At the DFT-PBEsol level, stannite Ag2CdGeSe4 shows a ΔEf of -0.3 eV atom⁻¹.
At the PET-OMAD-S (machine-learned potential) level, stannite-type Cu2CdSiTe4 shows a modulus of rigidity (Hill average) of 19.89 GPa, a Young's modulus E in the Hill approximation of 53.06 GPa, a C11 of 70.83 GPa, a C12 of 44.60 GPa, a C13 of 45.63 GPa and a C33 of 65.96 GPa.
At the DFT-PBEsol level, Ti3VAl2C2 in P3m1, no. 156 (remark: without LO-TO splitting) shows an ω_max(Γ) of 677 1/cm.
At the HSE06+D3(BJ) level, InSe in C2/m, no. 12 shows a calculated electronic band gap of 1.3 eV. Experiment gives InSe (ε and β) a band gap of 1.25 eV (298 K, direct, approximate).